First-principles data

When AuGaS2 (P42/m) is calculated with DFT (r2SCAN) (remark: doubtful), the harmonic mean of the directional hole effective masses is 1.088 m_0.

We ran DFT (PBEsol) on MgRh₃In₂ intermetallic (P-3m1) and found that its average DOS within approximately ±0.2 eV of the Fermi level is 0.248 states/eV per atom, its arithmetic mean of the Voigt and Reuss shear moduli is 78.79 GPa, its aggregate Young's modulus Y (VRH) is 203.5 GPa, its stiffness matrix element C11 is 278.4 GPa, its stiffness matrix element C12 is 110.4 GPa and its stiffness matrix element C13 is 97.26 GPa.